Computed values

| crystal | space group | theory | remark | result |
|---|---|---|---|---|
| Mo2S4Te2W | Cm, No. 8 | r2SCAN+D3(BJ) | - | hole mass (harmonic mean over directions) 0.968 m_e; shear modulus (Hill average) 32.57 GPa; Young's modulus (Hill average) 80.57 GPa; Poisson's ratio (Hill average) 0.237 |
| ScAg3As2O8 | C2/m | vdW-DF-C09 | doubtful | hole mass (harmonic mean over directions) 3.506 m_e |